Simulation summary

Within PBEsol on HSE06 geometries, a Tc-for-Al substitution in aluminum nitride (AlN) (charge +1, spin 1/2, about Cs symmetry, nucleus: Tc with 4 N at 1.90 to 2.07 Å, part of the defect and with the most spin) (remark: not checked against measurements) is found to have a quadrupole coupling eQVzz/h of ⁹⁹Tc of -40.7 MHz.
Tc on Ge's site in rutile GeO2 (P42/mnm) (charge +2, spin 1/2, about D2h symmetry, nucleus: Tc with 6 O at 1.88 Å, part of the defect and with the most spin) was studied in PBEsol on HSE06 geometries (remark: not checked against measurements; the sign means little, as η is near 1), where its quadrupole coupling eQVzz/h of ⁹⁹Tc equals -33.8 MHz.
A Tc-for-Si substitution in 4H-silicon carbide (4H polytype, charge 0, spin 1/2, on the quasi-cubic site of Si, about C1 symmetry, nucleus: Tc with 4 C at 1.97 to 2.04 Å, part of the defect and with the most spin) was studied in HSE06 (remark: not checked against measurements), where its quadrupole coupling eQVzz/h of ⁹⁹Tc equals -38.5 MHz and its field-gradient asymmetry η equals 0.62.
Tc on C's site in C (Fd-3m) (charge 0, spin 1/2, about D2d symmetry, nucleus: Tc with 12 C at 1.83 to 2.59 Å, part of the defect and with the most spin) was studied in DD-PBE0 on HSE06 geometries (remark: not checked against measurements), where its quadrupole coupling eQVzz/h of ⁹⁹Tc equals -44.7 MHz.